Compound	Symmetry	Theory	Electron effective mass along a direction 5° from [001] [m₀]	CB effective mass me* at 5° from the a* direction [m₀]	Effective electron mass in the b direction [m₀]
Br4MnRbTl	P21/m, monoclinic	r2SCAN+U+rVV10	0.84	0.90	1.2